PBEsol predicts that tungsten cluster (n = 5) on a monolayer MoTe2 support (lowest form found, unreacted with the surface) (remark: the same calculation in r2SCAN+rVV10 missed its lab check; rests on an intact structure that is metastable against reacting with the surface) has an energy required to break up into separate 3- and 2-atom clusters on the surface of 6.33 eV.